Calculated properties

revPBE+D3 run on CsMnBr3 in P63/mmc (remark: D3 may have made this false) finished: a = 7.696 angstrom, unit-cell parameter c = 6.423 angstrom [measured: a = 7.609 Å (CsNiCl3 type)]